Calculated properties

compound & case & functional & remark & ¹¹B Fermi contact term A_iso [MHz] & dipolar hyperfine coupling T of ¹¹B (A∥ = a_iso + 2T) [MHz] \\
\hline
zinc blende BN & point defect N_i, charge +1, spin 1, about D2d symmetry, nucleus: B with 4 N at 1.54 to 1.57 Å, 3.6 Å from the atom with the most spin, mean of 8 alike & HSE & in a test radical the isotropic part was over 25% off the all-electron value & 2.79 & 0.73 \\